DFT results

PET-OMAD-S (machine-learned potential) gives the (112̄0) face of NbTa₂HfC₄ (R3m) (6.3-Å-thick slab) an E_surf of 3.55 J m-2.

r2SCAN gives the (010) face of FeBaN₃ (C2/m) (8.9-Å-thick slab) (remark: doubtful: the cells may be in different spin or electronic states, so their differences needn't come from the stated change) an E_surf of 0.46 J m-2.

r2SCAN gives the (112̄0) face of Zn₂MgP₂ (P3̄m1) (5.9-Å-thick slab) an E_surf of 0.93 J m-2.

MACE-MPA-0 (machine-learned potential) gives the (010) face of Cd₃Se₂Te (Imm2) (13.2-Å-thick slab) an E_surf of 0.25 J m-2.